Task: estimate the r2SCAN+D4 result for a (0001)-oriented surface of TaTeS (space group P3̄m1).
Answer: electron work function 4.22 eV